Calculated properties

* CH3C(CH)CH2* → CH3C(CH)CH* + H* on Al/Sc-terminated Al3Sc(111): harmonic transition-state theory on rev-vdW-DF2 (remark: this method missed its lab check on barriers) log10 kf(200 °C) in s⁻¹ 9.4, log10 kf(300 °C) in s⁻¹ 10.1, log10 kf(400 °C) in s⁻¹ 10.5, log10 of the site-normalized backward rate constant in s⁻¹ at unit coverages, 300 °C 5.1
* splitting of surface-bound Al(CH3CH(CH2)CH3)2Cl into the adsorbates Al(CH3CH(CH2)CH3)2 and Cl on θ-CuAl2(001) terminated by aluminum: harmonic transition-state theory on optB88-vdW//rev-vdW-DF2 (remark: the same calculation in rev-vdW-DF2 missed its lab check on barriers) log10 kf(200 °C) in s⁻¹ 10.0, log10 kf(300 °C) in s⁻¹ 10.5, log10 kf(400 °C) in s⁻¹ 10.8, log10 of the site-normalized backward rate constant in s⁻¹ at unit coverages, 300 °C 11.5, log10 of the reaction probability per incident gas molecule at 300 °C 0.0
* the reaction NH2N* → NHN* + H* on Ru(10-11): harmonic transition-state theory on rev-vdW-DF2 (remark: this method missed its lab check on barriers) log10 kf(200 °C) in s⁻¹ 5.6, log10 kf(300 °C) in s⁻¹ 6.6, log10 kf(400 °C) in s⁻¹ 7.4, log10 of the site-normalized backward rate constant in s⁻¹ at unit coverages, 300 °C 0.4
* loss of one H atom from adsorbed SiH2I2 to the surface, forming SiHI2* and H*, on Si-terminated NiSi2(111): harmonic transition-state theory on rev-vdW-DF2 (remark: this method missed its lab check on barriers) log10 kf(200 °C) in s⁻¹ 7.0, log10 kf(300 °C) in s⁻¹ 8.0, log10 kf(400 °C) in s⁻¹ 8.8, log10 of the site-normalized backward rate constant in s⁻¹ at unit coverages, 300 °C 0.5, log10 of the reaction probability per incident gas molecule at 300 °C -4.4
* CH3OH* → CH3O* + H* on Ir(211): harmonic transition-state theory on rev-vdW-DF2 (remark: this method missed its lab check on barriers) log10 kf(200 °C) in s⁻¹ 8.5, log10 kf(300 °C) in s⁻¹ 9.2, log10 kf(400 °C) in s⁻¹ 9.7, log10 of the site-normalized backward rate constant in s⁻¹ at unit coverages, 300 °C 2.1, log10 of the reaction probability per incident gas molecule at 300 °C -0.1
* the reaction N(CH3)2* → CH3NCH2* + H* on Mo(110): harmonic transition-state theory on r²SCAN+rVV10//rev-vdW-DF2 (remark: the same calculation in rev-vdW-DF2 missed its lab check on barriers) log10 kf(200 °C) in s⁻¹ 7.3, log10 kf(300 °C) in s⁻¹ 8.3, log10 kf(400 °C) in s⁻¹ 8.9, log10 of the site-normalized backward rate constant in s⁻¹ at unit coverages, 300 °C -0.5
* reaction TiCpCl3* + H* → TiCpCl2* + HCl* on Al-terminated γ-TiAl(110): harmonic transition-state theory on optB88-vdW//rev-vdW-DF2 (remark: the same calculation in rev-vdW-DF2 missed its lab check on barriers; probably too high; only an estimate, as no saddle converged) log10 of the forward rate constant in site⁻¹ s⁻¹ at 200 °C and unit coverages 3.4, log10 of the forward rate constant in site⁻¹ s⁻¹ at 300 °C and unit coverages 5.3, log10 of the forward rate constant in site⁻¹ s⁻¹ at 400 °C and unit coverages 6.6, log10 of the site-normalized backward rate constant in s⁻¹ at unit coverages, 300 °C 13.1
* breakdown of CH2OH already adsorbed on rhodium (111) into CH2* and OH*: harmonic transition-state theory on RPBE//rev-vdW-DF2 log10 kf(200 °C) in s⁻¹ 2.7, log10 kf(300 °C) in s⁻¹ 4.6, log10 kf(400 °C) in s⁻¹ 5.9, log10 of the site-normalized backward rate constant in s⁻¹ at unit coverages, 300 °C 3.0
* SiI3N(C(CH3)(NCH3))(CH3)* → Me-amd* + SiI3* on Si-terminated RhSi(011) (MnP-type, b < a < c), Me-amd: N,N'-dimethylacetamidinate: harmonic transition-state theory on RPBE//rev-vdW-DF2 (remark: a lower, chelated state may have been missed; only an estimate, as no saddle converged; a reactant or product has no intact minimum; further bonds break past the saddle; the reactant is unbound in this method, so this means little) log10 kf(200 °C) in s⁻¹ 6.7, log10 kf(300 °C) in s⁻¹ 7.9, log10 kf(400 °C) in s⁻¹ 8.8
* decomposition of HCHO* into CH2* and O* over the Mo/Si-terminated (110) facet of MoSi2 in its tetragonal phase: harmonic transition-state theory on rev-vdW-DF2 (remark: this method missed its lab check on barriers) log10 kf(200 °C) in s⁻¹ 5.3, log10 kf(300 °C) in s⁻¹ 6.8, log10 kf(400 °C) in s⁻¹ 7.8, log10 of the site-normalized backward rate constant in s⁻¹ at unit coverages, 300 °C -1.6, log10 of the reaction probability per incident gas molecule at 300 °C 0.0
* cyclo[C(O)CH2CHCHCHCHCHCH]* → cyclo[C(O)CHCHCHCHCHCHCH]* + H* on Cu(111): harmonic transition-state theory on optB88-vdW//rev-vdW-DF2 (remark: the same calculation in rev-vdW-DF2 missed its lab check on barriers) log10 kf(200 °C) in s⁻¹ 3.1, log10 kf(300 °C) in s⁻¹ 4.9, log10 kf(400 °C) in s⁻¹ 6.2, log10 of the site-normalized backward rate constant in s⁻¹ at unit coverages, 300 °C 6.2, log10 of the reaction probability per incident gas molecule at 300 °C -3.8
* Langmuir–Hinshelwood reaction between N2H4* and F* giving NH2NH* and HF* on Mo/N-terminated beta-Mo2N(001): harmonic transition-state theory on RPBE//rev-vdW-DF2 (remark: a lower minimum lies just before the saddle) log10 of the forward rate constant in site⁻¹ s⁻¹ at 200 °C and unit coverages 1.6, log10 of the forward rate constant in site⁻¹ s⁻¹ at 300 °C and unit coverages 3.6, log10 of the forward rate constant in site⁻¹ s⁻¹ at 400 °C and unit coverages 5.0